DFT results

With rev-vdW-DF2, we obtain for C2H5 adsorbed on Rh(111) already carrying 3.0 PF3 adsorbates per square nanometre (surface cell area 1.01 nm²) a net Bader charge of the adsorbate of -0.04 e, an adsorption-induced work function change of -0.24 eV and a highest-frequency harmonic mode of the adsorbate of 2983 cm^-1.